First-principles data

formula	symmetry	case	functional	result
AlTiO₃	#155	-	DFT (r2SCAN)	density 4.29 g/cm³; energy above competing phases 77 meV/atom; cohesive energy 6.52 eV/atom
CuBe₄Si	#216	spin-orbit: if heavy	isotropic Eliashberg theory in r²SCAN	superconducting temperature by isotropic Eliashberg theory in r2SCAN, with any correction for spin-orbit coupling 4.7 K
MgCd5As4	Ibca	-	hybrid DFT (HSE06)	calculated least direct gap 0.40 eV
YNi2CuZn2	Cmmm	-	phonons alone in r²SCAN, at 300 K	mean free path of electrons at 300 K in r2SCAN 10.6 nm
Fe2CoAs2P4	P21/c	-	hybrid DFT (HSE06)	calculated band gap 1.03 eV
CdSb₂Se₂S₂	#12	-	r²SCAN+D4	volume 26.5 Å³ per atom
V3O4	I4/mmm	-	DFT (r2SCAN)	volume 9.8 Å³ per atom
AcMgCdAl₂	#119	-	DFT (r2SCAN)	shear modulus 43 GPa; Young's modulus 104 GPa
NaNi₂O₄	#74	-	r²SCAN+U	bulk modulus 142 GPa
LiSrBi	#62	-	DFT (r2SCAN)	magnetic moment 0.00 μB per atom
CaGaTiN₃	#9	-	DFT (r2SCAN)	shear modulus 58 GPa; Young's modulus 154 GPa
Dy₂Mn₂BeB₇	#26	-	DFT (r2SCAN)	density 7.21 g/cm³; energy above competing phases 22 meV/atom; states at Fermi level 0.15 per eV per atom
Ga₅Al₃As₈ (110)	#81	-	DFT (r2SCAN)	surface energy 0.77 J/m²
Mo₂Ir₃B₅	#44	-	DFT (r2SCAN)	formation energy -0.40 eV per atom
SrCdO₂	#166	-	DFT (r2SCAN)	formation energy -1.95 eV per atom
BiCu₇O₁₂	#204	-	r²SCAN+U	largest atomic moment 0.86 μB; magnetisation 0.00 T